First-principles data

When Cl2 Dy1 Ge1 Y1 in P3m1, no. 156 is calculated with r2SCAN+rVV10, the ab-plane effective electron mass is 0.23 m_e and the c-axis electron effective mass is 0.98 m_e.
When Na2Ni2CoO6 in C2/m is calculated with r2SCAN+U, the me*[010] is 3.0 m_e, the electron effective mass along a direction 9° from [001] is 4.5 m_e and the me* (9° from a*) is 16 m_e.
When Dy3 K3 Pa1 S8 in R-3m, no. 166 is calculated with r2SCAN+rVV10, the ab-plane effective electron mass is 0.83 m_e and the c-axis electron effective mass is 0.89 m_e.
We ran r2SCAN+rVV10 on C17H13N3O in P-1 and found that its electron mass 2° off the a-axis is 3.7 m_e and its electron effective mass along a direction 6° from [001] is 14 m_e.
We ran r²SCAN on Cu1 La2 O6 Zr1 in P21/m, no. 11 and found that its electron effective mass me* along the a direction is 1.7 m_e, its me*[010] is 1.7 m_e and its out-of-plane (⊥ ab) electron effective mass m* is 6.5 m_e.
We ran r2SCAN+rVV10 on Br4 Cs1 Na1 Zn1 in P21/m, no. 11 and found that its me*[010] is 0.36 m_e, its electron effective mass along a direction 6° from [001] is 0.38 m_e and its me* (6° from a*) is 0.39 m_e.
When Bi4 In2 S9 in P-3c1, no. 165 is calculated with r2SCAN+rVV10, the ab-plane effective electron mass is 0.23 m_e and the c-axis electron effective mass is 0.72 m_e.
We ran r²SCAN on Ag1 B9 Ba1 O15 in R3c, no. 161 and found that its ab-plane effective electron mass is 0.89 m_e and its c-axis electron effective mass is 0.91 m_e.
We ran r²SCAN on Br1 O4 Yb3 in Cmcm, no. 63 and found that its electron effective mass me* along the a direction is 5.7 m_e and its c-axis electron effective mass is 21 m_e.
We ran r2SCAN+rVV10 on B2 Ba1 S4 in R-3, no. 148 and found that its ab-plane effective electron mass is 1.7 m_e and its c-axis electron effective mass is 1.8 m_e.
We ran r²SCAN on Zn2SnSiP4 in I-4 and found that its ab-plane effective electron mass is 0.56 m_e and its c-axis electron effective mass is 0.39 m_e.
We ran r2SCAN+rVV10 on Pa1 Rb3 Se8 Y3 in R-3m, no. 166 and found that its ab-plane effective electron mass is 0.92 m_e and its c-axis electron effective mass is 0.97 m_e.
We ran r²SCAN on MgGeWO6 in P-31c and found that its ab-plane effective electron mass is 0.61 m_e and its c-axis electron effective mass is 4.9 m_e.
We ran r2SCAN+rVV10 on As2 Cs2 Ga1 Li1 in Ibam, no. 72 and found that its c-axis electron effective mass is 0.36 m_e, its electron effective mass me* along the a direction is 0.55 m_e and its me*[010] is 3.9 m_e.
We ran r2SCAN+rVV10 on Br4 In1 Pu1 in C2/c, no. 15 and found that its electron effective mass along a direction 2° from [001] is 8.9 m_e.
When Cr1 Mo1 O8 Sr4 in C2/m, no. 12 is calculated with r2SCAN+U, the effective mass of electrons in the [101] direction is 1.3 m_e, the effective mass of electrons in the [10−1] direction is 12 m_e and the me*[010] is 18 m_e.
We ran r²SCAN on Mg2[B2O4(OH)](OH) in P21/c and found that its electron effective mass perpendicular to the bc plane is 0.39 m_e, its c-axis electron effective mass is 0.55 m_e and its me*[010] is 0.55 m_e.
When Cr1 Np1 O6 Sr2 in I4/m, no. 87 is calculated with r2SCAN+U, the ab-plane effective electron mass is 9.7 m_e.
When ordered In0.5Al0.5Cl2 in Pnma, no. 62 is calculated with r2SCAN+rVV10, the electron effective mass me* along the a direction is 0.67 m_e, the me*[010] is 1.5 m_e and the c-axis electron effective mass is 1.6 m_e.
When La1 O6 Os1 Ti1 in P312, no. 149 is calculated with r²SCAN, the ab-plane effective electron mass is 14 m_e.
When As1 Ca1 Ir1 O6 in P-31c, no. 163 is calculated with r²SCAN, the ab-plane effective electron mass is 6.2 m_e.
We ran r2SCAN+U on NiMnTi2O6 in R3 and found that its ab-plane effective electron mass is 9.1 m_e and its c-axis electron effective mass is 42 m_e.
We ran r2SCAN+rVV10 on Bi1 Pr1 S4 Tl2 in P2/m, no. 10 and found that its me*[010] is 0.19 m_e, its effective mass of electrons in the [101] direction is 0.21 m_e and its electron m* at 5° relative to [10−1] is 0.75 m_e.
We ran r2SCAN+rVV10 on Au2 Rb2 S1 Se1 in Amm2, no. 38 and found that its electron effective mass me* along the a direction is 0.27 m_e, its c-axis electron effective mass is 0.41 m_e and its me*[010] is 1.0 m_e.
We ran r²SCAN on Nb3 Ni5 Sb5 in C2, no. 5 and found that its me* (14° from a*) is 0.64 m_e, its me*[010] is 0.86 m_e and its electron effective mass along a direction 14° from [001] is 5.4 m_e.
When As1 Co1 O6 Ru1 in P-31c, no. 163 is calculated with r2SCAN+U, the ab-plane effective electron mass is 1.6 m_e and the c-axis electron effective mass is 23 m_e.
We ran r2SCAN+U on schafarzikite-type MnSb2O4 and found that its ab-plane effective electron mass is 1.1 m_e and its c-axis electron effective mass is 1.3 m_e.
When Ba2 F1 N1 in R-3m, no. 166 is calculated with r²SCAN, the ab-plane effective electron mass is 0.57 m_e and the c-axis electron effective mass is 0.56 m_e.
We ran r2SCAN+rVV10 on B1 Cs3 P2 in C2/c, no. 15 and found that its electron mass 18° off the a-axis is 0.46 m_e, its effective mass of electrons at an angle of 18° to the normal of the ab plane is 0.69 m_e and its me*[010] is 1.4 m_e.
When C8H12FN7O3 in P-1, no. 2 is calculated with r2SCAN+rVV10, the electron m* at 7° relative to [101] is 12 m_e, the electron effective mass at 19° from the normal to the ac plane is 13 m_e and the electron m* at 19° relative to [10−1] is 22 m_e.
When CrUI6 in C2/m is calculated with r2SCAN+U+rVV10, the c-axis electron effective mass is 1.1 m_e and the me*[010] is 26 m_e.
When C5H11NO in P21/c, no. 14 is calculated with r2SCAN+rVV10, the c-axis electron effective mass is 9.1 m_e and the me*[010] is 13 m_e.